First-principles data

Compound & System & Theory & Remark & Isotropic hyperfine parameter a(⁶⁹Ga) [MHz] & Ga-69 dipolar hyperfine constant A$_{dip}$ (A∥ = A$_{iso}$ + 2A_dip) [MHz] \\
\hline
GaN (gallium nitride) & (Si$_{Ga}$–Li$_{Ga}$) defect complex, charge 0, spin 1/2, about Cs symmetry, nucleus: Ga with 4 N at 1.93 to 1.96 Å, 1.94 Å from the atom with the most spin, mean of 2 alike & r2SCAN on HSE06 geometries & the isotropic part lacks core polarization; in a test radical the isotropic part was over 25% off the all-electron value & -93.3 & 1.05 \\